{"compound": "monoclinic ScGa3Al4N8", "space_group": "No. 8", "method": "LDA", "mean electron effective mass [electron masses]": 0.27}
{"compound": "monoclinic Si5GeN8", "space_group": "No. 6", "method": "GGA-PBE", "mean electron effective mass [electron masses]": 0.46}